First-principles data

TiSi₂O₆ in the amorphous state, one CO2 molecule by rev-vdW-DF2 on r2SCAN+rVV10 geometries (remark: not checked against measurements; a learned potential made the glass; for the intact gas, which may also react with the glass; in some cells counted from a lower form of the glass) => solution energy at the most stable site (relative to the free gas, negative if bound, median of 5 cells) -0.42 eV